r2SCAN+D3(BJ) gives monoclinic SiAs in C2/m (at 6 GPa) (remark: without LO-TO splitting) a highest zone-center phonon frequency of 548 cm-1.